Computed values

Formula  Space group  Case  Functional  Result
trigonal ZrSnS4  #156  N at the S position (site 3 of 8), 1 in 24  LDA  highest spin magnetic moment among all atomic sites 0.791 Bohr magnetons
Ga2NP  P-4m2  S substituting for N, 1 in 8  PBE  substitution energy -1.2 eV